According to r2SCAN, the point defect Co_Al in indium aluminum arsenide (InAl3As4) (space group P-43m) (an ordered alloy) has a nearest-neighbour Co–As distance, charge state +1 of 2.34 Å, a magnitude of the Co displacement from its lattice site for defect charge +1 of 0.01 Å, a nearest-neighbour Co–As distance, charge state -1 of 2.40 Å, a magnitude of the Co displacement from its lattice site for defect charge -1 of 0.00 Å, a nearest-neighbour Co–As distance, charge state -2 of 2.37 Å and a magnitude of the Co displacement from its lattice site for defect charge -2 of 0.12 Å. According to r2SCAN, Co on Ga's site in CuAu-ordered GaAlAs2 (space group P-4m2) (an ordered alloy) (remark: this charge state isn't settled) has a nearest-neighbour Co–As distance, charge state 0 of 2.36 Å and a magnitude of the Co displacement from its lattice site for defect charge 0 of 0.02 Å.